DFT results

When the reaction Co(C5H5)(CO)* → Co(C5H5)* + CO* (further dissociation; following CoCp(CO)2 → Co(C5H5)(CO)* + CO*; the grafted Co is bonded to four Co of the surface) on Co(0001) clean surface (0.84 nm² cell) is calculated with r²SCAN+rVV10, the R(Co-C) in the transition-state geometry, bond broken is 2.62 angstrom and the lower bound on the size of the imaginary frequency along the reaction coordinate at the TS is 77 cm-1. When Li_i at the Si-terminated core of the 90° Shockley partial in cubic SiC (space group F-43m) (Burgers vector 1/6⟨112⟩, line along ⟨110⟩, glide plane (111), core structure: glide set, with the double-period reconstruction, one defect per 12.3 Å of line) is calculated with r²SCAN, the shortest bond length of Li at the dislocation core in the +1 charge state is 2.02 angstrom, the Löwdin atomic charge of Li at the dislocation core (defect charge state +1) is 0.78 e, the lowest-energy site to core center distance (q = +1) is 1.0 angstrom and the ΔV/V (Voronoi) of its most favorable site in the clean core (q = +1) is 5.1 %. When a C atom (bonded to 2 H, C and Si) of intact adsorbed Si(nPr)(OMe)3 on hydroxylated monoclinic ZrO2 (-111) facet with 4.5 μ-OH groups per nm² (coverage 0.75 per nm²) is calculated with HSE06 ΔSCF on r²SCAN+rVV10 geometries (remark: its lab check passed, but had no case like this; a bond of the surface opens), the C 1s core-level binding energy (CLBE, from the surface's pre-adsorption vacuum level, aligned to one measured peak) is 289.26 eV. When an O vacancy plus H close to the interface between SiO2 and a polar face of GaN (1.2 Å into the amorphous SiO2 from interface 1, the Ga face, (0001), of GaN against SiO2) is calculated with HSE (remark: one site in one model; shallow levels aren't counted; the passivant doesn't stay bonded at the defect; includes a wider rearrangement of the stack), the most stable defect charge state with the Fermi energy at the valence-band maximum of GaN is 3 e and the stable charge q at the GaN conduction-band edge Fermi level position is -1 e. When an In atom (bonded to 5 O; to 6 O without the defect; 2.82 Å from the defect) at an O vacancy (charge 0; the missing O was bonded to 4 In; nearest metals In at 1.9 Å, In at 2.1 Å, In at 2.3 Å, In at 2.8 Å and In at 3.9 Å) in In2O3 with an amorphous structure is calculated with r²SCAN (remark: not checked against measurements; a learned potential made the glass; the structure isn't a minimum in HSE06; it may ionize in a larger cell; with the core hole its sign may differ), the initial-state In 1s core-level binding energy shift relative to the In average in the defect-free film is -0.06 eV and the initial-state ΔBE(In 1s) vs. the same atom without the defect is -0.03 eV. We ran PBEsol ΔSCF on HSE06 geometries on a Ge atom (bonded to 2 Si at 2.40 Å and 2 Ge at 2.43 to 2.44 Å; 3.9 Å from the defect's centre; 4.9 Å into the Si0.5Ge0.5 from the interface) at a Si vacancy (charge 0; 2.1 Å into the Si0.5Ge0.5 from the interface) in a stack of pseudomorphic Si0.5Ge0.5 on Si(001) (remark: atoms' shifts narrowly missed their lab check; one small model of the interface) and found that its Ge 2p CLS vs. the same atom with the defect absent is -0.12 eV, its contribution of initial-state effects to the germanium 2p XPS shift compared with the same atom without the defect is -0.07 eV and its ΔE_B^final(Ge 2p), screening term only, vs. the same atom without the defect is -0.05 eV. We ran ωB97M-V/C-PCM//B3LYP-D4 on the H2PO4⁻-induced splitting of the Si–N bond of the water-solvated silicon nitride cluster Si(NHSiH3)(NH2)2-NH2 (3 further explicit waters, etchant at 1 mol/L, an alternative to the lowest path found, associative path) (remark: this method missed its lab check; ωB97M-V's Si-N barriers are far below those from measured etch rates) and found that its ΔG‡ at 25 °C (maximum rise in G from the reactants or any prior minimum) is 45.7 kJ mol⁻¹. We ran transition-state theory on PBEsol with r²SCAN+rVV10's prefactor on a Ge adatom on bare InP(110) (remark: the same calculation in r2SCAN+rVV10 missed its lab check on barriers) and found that its single-path hopping rate in the most favorable direction at 25 °C is 12000 s⁻¹, its single-path hopping rate in the most favorable direction at 100 °C is 570000 s⁻¹, its single-path hopping rate in the most favorable direction at 250 °C is 4.8e+07 s⁻¹ and its single-path hopping rate in the most favorable direction at 400 °C is 5.6e+08 s⁻¹. When the aqueous cleavage of the Ge-Ge bond of GeH(GeH3)2-GeH3 (a cluster model of germanium) by water (helped by NH3) (3 further explicit waters, etchant at 1 mol/L, direct path with no adduct) is calculated with r²SCAN-D4/SMD//B3LYP-D4 (remark: this method missed its lab check; the change with temperature is unreliable; ωB97M-V's barriers for Ge and SiGe are far above those from measured etch rates), the decadic logarithm of the Eyring–Polanyi rate per bond in s⁻¹ at 80 °C with etchant at 1 mol dm⁻³ is -7.5. When gaseous Cr(CO)4(OH2) (name: aquatetracarbonylchromium) is calculated with ωB97M-V//ωB97X-D3(BJ) (remark: not checked against measurements; the double hybrid and the other functionals disagree), the VIE is 7.23 eV and the vertical first electron affinity is 0.56 eV. We ran rev-vdW-DF2//r²SCAN+rVV10 on the etch step *AsH + HCl(g) → Cl (on 1 Ga) + *AsH-H (HCl splitting its H-Cl bond; once the site has reacted with 1 HCl) on clean (110) facet of GaAs (1.35 nm² cell) (remark: not checked against measurements) and found that its energy change on adsorption of the intact reactant (negative if bound) is -0.67 eV and its product energy minus the sum of the isolated reactant energies is -0.38 eV. We ran transition-state theory on PBEsol with r²SCAN+rVV10's prefactor on a single Au adatom at a B step (with a triangular microfacet) of Al(111) (remark: the same calculation in r2SCAN+rVV10 missed its lab check on barriers) and found that its k_edge per path for hopping along the step foot (T = 25 °C) is 190 s⁻¹, its k_edge per path for hopping along the step foot (T = 100 °C) is 20000 s⁻¹, its k_edge per path for hopping along the step foot (T = 250 °C) is 3.8e+06 s⁻¹ and its k_edge per path for hopping along the step foot (T = 400 °C) is 7e+07 s⁻¹.